First-principles data

Within r²SCAN+rVV10 with HSE06 band edges, single-layer WSe2 on a 1T-TaS2 electrode (remark: this method failed a lab check: a barrier's change between two contacts, against spectra) is found to have a barrier height Φ_Bn of 1.52 eV and a barrier height Φ_Bp of 0.232 eV.